[DFT (LDA)] cubic MgY3C (magnesium yttrium carbide) [Pm-3m]: density of states within about 0.2 eV of the Fermi level = 1.357 states/eV per atom
[DFT-PBEsol] tetragonal Nb-W-Ir compound NbW2Ir3 [P4/mmm]: volume = 15.0 Å³ per atom
[MACE-MPA-0 (machine-learned potential)] tetragonal Ag2MgSiTe4 [I-42m], -3% biaxial strain in the (100) plane, other dimensions held (remark: without LO-TO splitting): highest zone-center phonon = 340 cm⁻¹
[PET-OMat-S (machine-learned potential)] tetragonal ordered AgBr0.75I0.25 [I-42m]: shear modulus (Hill average) = 5.11 GPa, Young's modulus (Hill average) = 14.43 GPa, elastic constant C11 = 30.88 GPa, elastic constant C12 = 25.64 GPa, elastic constant C13 = 25.86 GPa, elastic constant C33 = 30.86 GPa